Calculated properties

breakdown of CCC already adsorbed on ruthenium (0001) into C2* and adsorbed C | RPBE//rev-vdW-DF2 (remark: not checked against measurements) | Δ_rE for separately adsorbed species -0.23 eV
detachment of OH from surface-bound Mo(OH), with both OH and Mo staying adsorbed, on Mo(111) | rev-vdW-DF2 (remark: this method puts whole depositions too far uphill) | Δ_rE for separately adsorbed species 0.33 eV